MgZn2-type ErOs$_{2}$; r2SCAN; ε$_{2}$ at 3 eV excluding the intraband (Drude) term 21; ε$_{2}$ at 5 eV excluding the intraband (Drude) term 10